{"compound": "chalcopyrite LiInTe2", "space_group": "I-42d", "system": "(110) surface, 11.5 Å film", "method": "rev-vdW-DF2", "remark": "doubtful: it includes the strain energy of another functional's geometry", "surface energy [J/m²]": 0.40}